Calculated properties

r²SCAN ΔSCF on r²SCAN+rVV10 geometries gives a Co atom (in C11H10Co2O5; bonded to 5 C, and to 2 Co of the surface) of the adsorbed product of the step CCTBA → CO* + C11H10Co2O5* (CCTBA dissociates at its Co-C bond) on pristine Co(0001) (coverage = 1.19/nm2) (remark: its lab check passed, but had no case like this; the product may have lower forms; less sure for a transition metal in a compound) a Co 2p3/2 binding energy shift relative to the substrate peak of 0.66 eV, an initial-state term of ΔE_B(Co 2p3/2) relative to the substrate line of 0.16 eV and a final-state contribution to the Co 2p3/2 core-level shift relative to the substrate peak of 0.50 eV.